Simulation summary

PBEsol gives GaCuMn in P63/mmc a lowest ω_opt(Γ) (< 0 if imaginary) of 66.78 1/cm.